Compound & Space group & Case & Functional & Remark & Result \\
\hline
Ge & Fd$\bar{3}$m & Bi_Ge at the (111) CTB, 0 charge state, its own carrier present, heavy-doping regime & r2SCAN (VASP) & - & relaxation volume far from the fault 22.3 Å^3 \\
the gas-phase dissociative electron attachment e⁻ + SiCl2(NHMe2) → SiCl(NHMe2)⁻ (as loosely held pieces) + Cl & - & - & B2GP-PLYP-D3(BJ)//ωB97X-D3(BJ) & not checked against measurements & thermochemical onset at 0 K 4.02 eV \\
amorphous mixed oxide of indium, gallium and zinc in the atomic proportions 1:1:2 & - & O atom (bonded to 2 In and 1 Ga; 3.26 Å from the defect) at an O vacancy holding two H (charge +2; as one H on metal and a hydroxyl; the missing O was bonded to 1 In, 1 Ga and 2 Zn; nearest metals In at 2.0 Å, Zn at 2.2 Å, Zn at 2.4 Å, Ga at 2.6 Å and Zn at 3.5 Å) & r²SCAN & such values missed their lab check; a learned potential made the glass; includes a lasting rearrangement of the glass; the sign means little, as η is near 1 & electric quadrupole coupling constant C_Q of the O-17 nucleus 3.60 MHz; asymmetry parameter η of the electric field gradient tensor 0.90 \\
the gas-phase dissociative ionization e⁻ + TiF3(NH3) → TiF3 + NH3⁺ + 2 e⁻ & - & - & B2GP-PLYP-D3(BJ)//ωB97X-D3(BJ) & not checked against measurements & thermochemical onset at 0 K 11.09 eV \\
4H-SiC & - & Li substituting for Si (Li$_{\mathrm{Si}}$), Wyckoff 2a site, 4-fold coordinated by C, mean neighbour distance 1.88 Å & HSE06 & - & d$_{min}$(Li–C), q = +1 2.09 Å; off-center displacement of Li (charge state +1) 0.07 Å; d$_{min}$(Li–C), q = 0 2.08 Å; off-center displacement of Li (charge state 0) 0.06 Å; d$_{min}$(Li–C), q = -1 1.95 Å; off-center displacement of Li (charge state -1) 0.12 Å \\
regular Ga-O bond near the interface of amorphous SiO2 on β-Ga2O3(-201) & - & 0.0 Å into the β-Ga2O3 from interface 1, total charge 0, reaction: Ga-O + H2 → Ga-H + H-O & RPBE + transition-state theory with a kT/h prefactor & one path at one site in one model; the bonds that change differ from those named; not checked against measurements & log10(k$_{rev}$/s⁻¹) with zero-point energy correction at 125 °C 1.3; log10(k$_{rev}$/s⁻¹) with zero-point energy correction at 400 °C 6.3 \\
[CdCl(H$_{2}$O)$_{5}$]⁺ dissolved in water & - & singlet with an octahedral ligand arrangement & ωB97M-V/SMD//B3LYP-D4 with 12 explicit outer waters & - & net intrinsic atomic orbital charge of the outer-sphere water molecules 0.39 e \\
dissociative electron ionisation of an isolated Ta(O)H$_{2}$ molecule into TaH$_{2}$⁺, atomic oxygen and 2 outgoing electrons & - & - & r2SCAN-D4//ωB97X-D3(BJ) & not checked against measurements & thermochemical onset at 0 K 16.08 eV \\
OH-terminated amorphous InGaZnO$_{4}$ (6.9 OH nm⁻²) & - & reaction O-H* + HfCl4 → O-HfCl3* + HCl, 1.16 nm² slab cell, gas phase at 10 Pa & transition-state theory on r2SCAN+rVV10 & this method missed its lab check on sticking probabilities; includes a rearrangement of the surface; one patch of a glass that a learned potential made; the adsorbed molecule has a nearly broken bond; the slab has a lower form & log10 of net reaction events per site per second at 150 °C, disregarding competing reactions -4.7; log10 of net reaction events per site per second at 250 °C, disregarding competing reactions -1.0; log10 of net reaction events per site per second at 350 °C, disregarding competing reactions 1.3; log10 of net reaction events per site per second at 450 °C, disregarding competing reactions 2.9 \\
CH$_{3}$C(CH$_{2}$)CH$_{3}$/Mo(321) adsorption system & - & - & detailed balance with unit sticking on optB88-vdW//rev-vdW-DF2 & the same calculation in rev-vdW-DF2 missed its lab check on binding energies & common logarithm of the desorption rate coefficient k$_{des}$ in s⁻¹ at 200 °C -0.6; common logarithm of the desorption rate coefficient k$_{des}$ in s⁻¹ at 300 °C 2.4; common logarithm of the desorption rate coefficient k$_{des}$ in s⁻¹ at 400 °C 4.5 \\
wurtzite GaN with 25% Ca and 25% Ge on the cation sublattice & - & fully relaxed Ga$_{24}$Ca$_{12}$Ge$_{12}$N$_{48}$ supercell, one special quasi-random structure & r2SCAN+rVV10 & not checked against measurements & κ$_{⊥}$ (static, perpendicular to c, fixed strain) 11.68; low-frequency dielectric constant for E ∥ c, clamped cell 12.10 \\
interstitial boron at the coincidence-lattice interface between Si-terminated CoSi$_{2}$(111) and Si-terminated 3C-SiC(111) & - & area per solute 1.10 nm², supercell with 9:13 surface cells, rotation angle 13.9°, in-plane strains in SiC of 1.5% and 1.5% & RPBE & the same calculation in r2SCAN missed its lab check; an idealized interface, with no sites tried inside the SiC; includes a transfer of charge that parted faces wouldn't have & effect of solute on work of separation, per solute atom, Rice-Wang (positive = cohesion-enhancing, negative = embrittling), SiC-side fracture surface carrying the solute -0.20 eV \\
the CsCl-type RuAl(110) / CsCl-type IrAl(110) junction & - & listed from the bottom up, strained by up to 0.2%, close-packed rows parallel & r2SCAN + Landauer transport & this method missed its lab check on sharp joins of pure metals; an idealized interface; it has moments that may be an artifact & specific resistance 4.05 fΩ m²; avg. electron reflectance as seen from the bottom RuAl side 87.9 %; R̄ for electrons incident from the upper IrAl 46.5 %; conductance per area from the Landauer formula 0.1658 ×10¹⁵ S/m² \\
amorphous SiO2 with 4.1 OH per nm² & - & dichlorobis(cyclopentadienyl)hafnium adsorbed, 1.45 nm² cell & transition-state theory on ωB97M-V//r2SCAN+rVV10 & not checked against measurements; one patch of a glass that a learned potential made; the reference surface relaxed to a lower form; the slab has a lower form & Arrhenius activation energy for molecular desorption (250 °C) 1.29 eV; common logarithm of k$_{des}$ in s⁻¹ for the molecularly adsorbed species leaving intact at 150 °C 3.0; common logarithm of k$_{des}$ in s⁻¹ for the molecularly adsorbed species leaving intact at 250 °C 6.0; common logarithm of k$_{des}$ in s⁻¹ for the molecularly adsorbed species leaving intact at 350 °C 7.9; common logarithm of k$_{des}$ in s⁻¹ for the molecularly adsorbed species leaving intact at 450 °C 9.4 \\
β-Si$_{3}$N$_{4}$(0001) bearing 6.0 NH$_{2}$ groups and 6.0 NH groups per nm² & - & reaction N-AlEt2* + NH3 → N-AlEt(NH2)* + C2H6 (co-reactant's ligand exchange; following N-H* + AlEt3 → N-AlEt2* + C2H6; the grafted Al is bonded to one N and two NH2 of the surface), cell cross-section 1.50 nm² parallel to the surface & transition-state theory on rev-vdW-DF2//r2SCAN+rVV10 & r2SCAN+rVV10 missed its lab check on barriers; a higher saddle may lie on the way; a lower path may exist & log10 of the reaction rate per free site in s⁻¹ from the gas at 1 Torr and 100 °C -16.4; log10 of the reaction rate per free site in s⁻¹ from the gas at 1 Torr and 200 °C -12.5; log10 of the reaction rate per free site in s⁻¹ from the gas at 1 Torr and 300 °C -9.9; log10 of the reaction rate per free site in s⁻¹ from the gas at 1 Torr and 400 °C -8.0; log10 k$_{ads}$→TS (k in s⁻¹) at 100 °C -10.1; log10 k$_{ads}$→TS (k in s⁻¹) at 200 °C -5.4 \\
carbon-bridged OSG (SiCOH) with bridging CH$_{2}$:O = 1:3 (model Si$_{32}$C$_{16}$O$_{48}$H$_{32}$) & - & reaction Si-O + H2 → Si-H + H-O of one molecule with one Si-O bond, in the cleavage product of one 1.63 Å bond selected for a low saddle-point energy, between the attacked Si (bonded to 3 O, 1 C) and the leaving O (bonded to 2 Si, bond angle 127°) & r2SCAN+rVV10 & the glass is a bond-switching model & Bader charge on Si at the site of attack 3.03 e; Bader effective charge of the departing O atom -1.45 e; Bader effective charge of the attacking H atom from the molecule -0.68 e; Bader charge of the transferred hydrogen 0.65 e \\
wurtzite GaN with 16.7% Sc on the cation sublattice & - & (0001) thin film, in-plane biaxial strain +3%, one Ga$_{40}$Sc$_{8}$N$_{48}$ quasirandom supercell, homogeneous ferroelectric switching along the path through the planar h-BN-like configuration & PBEsol & - & switched charge density along c divided by two (P$_{s}$) 113.2 μC/cm² \\
Si(100)-(2×1) with two H atoms per dimer, one at each end & - & C atom (in C3H7Cl2Si; bonded to 3 H and C) of the adsorbed product of the step Si-H* + Si(nPr)Cl3 → Si-Si(nPr)Cl2* + HCl, θ = 0.85 nm⁻² & HSE06 ΔSCF on r2SCAN+rVV10 geometries & its lab check passed, but had no case like this; the product may have lower forms & C 1s core-level binding energy (CLBE, from the surface's pre-adsorption vacuum level, aligned to one measured peak) 289.33 eV \\
one He atom on free-standing monolayer h-BN with a single N vacancy & - & the relaxed defect's two sides differ, and one is called the upper, in its physisorption well on the upper side & HSE06-D3(BJ) on r2SCAN+rVV10 geometries & - & total magnetization 1 μB; computed electronic bandgap at the Gamma point (periodic sheet, 71 atoms) 1.85 eV \\
gas-phase dissociation Se(iPr)Cl → SeCl + iPr & - & - & B2GP-PLYP-D3(BJ)//ωB97X-D3(BJ) & not checked against measurements & bond cleavage energy at 0 K 2.52 eV \\
amorphous mixed oxide of indium, gallium and zinc in the atomic proportions 3:2:1 & - & Ga atom (bonded to 4 O; 3.15 Å from the defect) at interstitial H (charge +1; as a hydroxyl; nearest metals Ga at 2.4 Å, Ga at 2.7 Å, In at 2.8 Å, Ga at 3.1 Å and Ga at 3.4 Å) & r²SCAN & such values missed their lab check; a learned potential made the glass & ⁷¹Ga NMR quadrupolar coupling parameter C_Q 12.1 MHz; asymmetry parameter η of the electric field gradient tensor 0.46 \\
barium-doped ZrO$_{2}$ in the polar Pca2_1 phase, Ba on 9.38% of cation sites with compensating V_O on 4.69% of O sites & - & unstressed, one Zr$_{29}$Ba$_{3}$O$_{61}$ SQS, +P to −P along the lowest unconstrained path located, 32 f.u. switched & HSE06 on r2SCAN+rVV10 geometries & not checked against measurements; the polar phase is strongly distorted; the saddle is unconfirmed & barrier height for polarization switching 28.7 meV per formula unit \\
the fourth transition state in the aqueous cleavage of the Si-O bond of Si(OSiH3)(OH)2-OSiH3 (a cluster model of SiO2) by HF with HCl & - & 3 further explicit waters, etchant at 1 mol/L, its parts already together, associative path; at this point: Si-O breaks & B3LYP-D4/C-PCM & - & Si–O distance to the leaving group 2.234 Å; modulus of the imaginary frequency ω$_{i}$ 131 cm-1 \\
atomic C adlayer on Co/Si-terminated CoSi$_{2}$(110) & - & 1.21 nm² of surface per periodic cell & optB88-vdW//rev-vdW-DF2 & not checked against measurements; the surface itself rearranges; at best metastable in rev-vdW-DF2 & adsorbate formation energy averaged over the layer, 9.1 nm⁻², with chemical potentials set by CH$_{4}$(g) and H$_{2}$(g) 2.48 eV \\